DFT results

Formula, Symmetry, Theory, Result
In₂AlP₃, No. 119, GGA-PBE, transverse wave speed c_T in a polycrystalline solid 3.001 km s⁻¹; Debye temperature derived from elastic moduli 343.0 K
Lu₂CoZrO₆, No. 225, r2SCAN+rVV10, computed band-gap energy 0.00 eV